Simulation summary

## delafossite CuAlO2 in R-3m, +1.5% biaxial strain in the (10-10) plane
PET-OMat-S (machine-learned potential) results
total energy per atom referenced to zero strain: 6.161 meV/atom
direction-averaged in-plane stress σ$_{ip}$ (positive for tension): 6.240 GPa

## CdInAlSe3Te in P1, +2.4% uniaxial strain along [100]
DFT (PBEsol) results
total energy per atom referenced to zero strain: 1.386 meV/atom
applied uniaxial stress (σ > 0 for tension): 0.676 GPa

## AlGaMgS$_2$SeTe in P1, (001)-plane biaxial strain: -0.8%
DFT (PBEsol) results
total energy per atom referenced to zero strain: 0.411 meV/atom
direction-averaged in-plane stress σ$_{ip}$ (positive for tension): -0.335 GPa

## L12 NbRu$_3$ in Pm$\bar{3}$m, (111)-plane biaxial strain: -2.4%
PET-OMat-S (machine-learned potential) results
total energy per atom referenced to zero strain: 30.13 meV/atom
direction-averaged in-plane stress σ$_{ip}$ (positive for tension): -14.47 GPa

## rutile O$_2$Os, [110]–[001] shear strain: +1.8%
SevenNet-0 (machine-learned potential) results
total energy per atom referenced to zero strain: 0.589 meV/atom
τ$_{shear}$: 1.004 GPa

## Au in Fm$\bar{3}$m, uniaxial strain ε = +1.5% along [001]
EAM (force field) results
total energy per atom referenced to zero strain: 0.665 meV/atom
applied uniaxial stress (σ > 0 for tension): 0.928 GPa

## GeNiTi in Pnma, (001)-plane biaxial strain: -0.75%
AM05 results
total energy per atom referenced to zero strain: 1.508 meV/atom
direction-averaged in-plane stress σ$_{ip}$ (positive for tension): -2.346 GPa

## KSrRhF6 in P312, +1.5% biaxial strain in the (11-20) plane
DFT (PBEsol) results
total energy per atom referenced to zero strain: 1.332 meV/atom
direction-averaged in-plane stress σ$_{ip}$ (positive for tension): 0.865 GPa

## RuSn$_2$ in I4/mcm, (110)-plane biaxial strain: +1%
PET-OMAD-S (machine-learned potential) results
total energy per atom referenced to zero strain: 2.506 meV/atom
direction-averaged in-plane stress σ$_{ip}$ (positive for tension): 2.092 GPa

## LiNbO2 in P63/mmc, +0.8% biaxial strain in the (11-20) plane
DFT (PBEsol) results
total energy per atom referenced to zero strain: 1.083 meV/atom
direction-averaged in-plane stress σ$_{ip}$ (positive for tension): 2.808 GPa

## Co$_6$Sc$_3$TiZr$_2$ in Cmmm, (001)-plane biaxial strain: -1.2%
PET-OMat-S (machine-learned potential) results
total energy per atom referenced to zero strain: 2.912 meV/atom
direction-averaged in-plane stress σ$_{ip}$ (positive for tension): -2.507 GPa

## SSeSn$_4$Te$_2$ in R3m, +3.6% (11$\bar{2}$0) biaxial strain, out-of-plane dimension fixed
PET-OMat-S (machine-learned potential) results
remark: doubtful: the cells may differ in a second way, such as a distortion that only some of them made, so their differences needn't come from the stated change
total energy per atom referenced to zero strain: 14.11 meV/atom

## Hg4SiGe3Te4 in P3m1, -2.25% biaxial strain in the (0001) plane
DFT-LDA results
remark: doubtful
total energy per atom referenced to zero strain: 5.308 meV/atom

## rutile O$_2$Sn, +1.5% (100) biaxial strain, out-of-plane dimension fixed
DFT (PBEsol) results
total energy per atom referenced to zero strain: 7.027 meV/atom
direction-averaged in-plane stress σ$_{ip}$ (positive for tension): 6.411 GPa

## RbKCaH₄ in I4mm, strained +3.6% in shear between [001] and [100]
revTPSS results
total energy per atom referenced to zero strain: 0.939 meV/atom
τ$_{shear}$: 0.440 GPa

## MgAl2O4 spinel in Fd-3m, -3% uniaxial strain along [111]
DFT (PBEsol) results
total energy per atom referenced to zero strain: 9.606 meV/atom
applied uniaxial stress (σ > 0 for tension): -10.46 GPa

## BSe in R$\bar{3}$m, (0001)-plane biaxial strain: +0.8%
DFT-LDA results
total energy per atom referenced to zero strain: 1.711 meV/atom
direction-averaged in-plane stress σ$_{ip}$ (positive for tension): 2.286 GPa

## HgSe in P3$_2$21, uniaxial strain ε = -2.25% along [1$\bar{1}$00]
DFT (PBEsol) results
total energy per atom referenced to zero strain: 1.272 meV/atom
applied uniaxial stress (σ > 0 for tension): -0.734 GPa

## VSe in P63/mmc, -2.4% biaxial strain in the (0001) plane
MACE-MPA-0 (machine-learned potential) results
remark: not the ground state
total energy per atom referenced to zero strain: 5.538 meV/atom
direction-averaged in-plane stress σ$_{ip}$ (positive for tension): -2.022 GPa

## Ba$_4$GeS$_4$Se$_4$Si in Pm, uniaxial strain ε = -0.75% along [010]
DFT (PBEsol) results
total energy per atom referenced to zero strain: 0.294 meV/atom
applied uniaxial stress (σ > 0 for tension): -0.457 GPa

## BaO$_2$Zn in P3$_1$21, uniaxial strain ε = -3.6% along [0001]
r2SCAN meta-GGA results
total energy per atom referenced to zero strain: 6.400 meV/atom
applied uniaxial stress (σ > 0 for tension): -3.382 GPa

## CdMgS$_4$Zn$_2$ in R3m, under uniaxial strain of -3.6% in the [11$\bar{2}$0] direction, other dimensions fixed
DFT (PBEsol) results
total energy per atom referenced to zero strain: 8.986 meV/atom
applied uniaxial stress (σ > 0 for tension): -3.824 GPa

## Ag$_3$PS$_4$ in P$\bar{4}$3m, (111)-plane biaxial strain: +1%
r2SCAN meta-GGA results
total energy per atom referenced to zero strain: 0.941 meV/atom
direction-averaged in-plane stress σ$_{ip}$ (positive for tension): 0.694 GPa

## cubic perovskite Cl$_3$MgRb, +1% (110) biaxial strain, out-of-plane dimension fixed
PBEsol+D3 results
total energy per atom referenced to zero strain: 0.859 meV/atom
direction-averaged in-plane stress σ$_{ip}$ (positive for tension): 0.902 GPa

## ZrSnPtS6 in P3m1, +1.5% shear strain between [1-100] and [0001]
optPBE-vdW results
total energy per atom referenced to zero strain: 0.136 meV/atom
τ$_{shear}$: 0.123 GPa

## BiCuOTe in P4/nmm, uniaxial strain ε = -1.5% along [100]
PET-MAD-S 1.6 (machine-learned potential) results
total energy per atom referenced to zero strain: 1.368 meV/atom
applied uniaxial stress (σ > 0 for tension): -1.489 GPa

## AsB$_2$P in Pmc2$_1$, (001)-plane biaxial strain: +1.2%
DFT (PBEsol) results
total energy per atom referenced to zero strain: 4.678 meV/atom
direction-averaged in-plane stress σ$_{ip}$ (positive for tension): 4.878 GPa

## wurtzite-derived Mg$_2$N$_3$P, +2% (100) biaxial strain, out-of-plane dimension fixed
TM results
total energy per atom referenced to zero strain: 8.903 meV/atom
direction-averaged in-plane stress σ$_{ip}$ (positive for tension): 6.721 GPa

## InSb in Cmcm, +1.2% biaxial strain in the (010) plane
SevenNet-0 (machine-learned potential) results
remark: doubtful
total energy per atom referenced to zero strain: 1.700 meV/atom
direction-averaged in-plane stress σ$_{ip}$ (positive for tension): 0.736 GPa

## Bi$_2$CaO$_6$ in P$\bar{3}$1m, (0001)-plane biaxial strain: +0.5%
DFT (PBEsol) results
total energy per atom referenced to zero strain: 0.510 meV/atom
direction-averaged in-plane stress σ$_{ip}$ (positive for tension): 1.105 GPa

## BiS$_4$Sb$_3$Te$_2$ in Cm, uniaxial strain ε = +1% along [010]
rVV10 results
total energy per atom referenced to zero strain: 0.572 meV/atom
applied uniaxial stress (σ > 0 for tension): 0.636 GPa

## GeSiO4 in Cmmm, +4.5% shear strain between [001] and [100]
LAK results
total energy per atom referenced to zero strain: 13.07 meV/atom
τ$_{shear}$: 10.68 GPa